DFT results

O vacancy near the Al2O3/cation-terminated In0.5Ga0.5As(001) interface, 5.8 Å into the amorphous Al2O3 from interface 2, the lower cation-terminated (001) face of In0.5Ga0.5As against Al2O3, at a site bonded to 3 Al by r²SCAN (remark: one site in one model; one charge is only metastable; not converged with the cell's size; the same calculation in HSE06 missed its lab check) => thermodynamic charge transition level ε(+1/0) referenced to the In0.5Ga0.5As valence band maximum 0.36 eV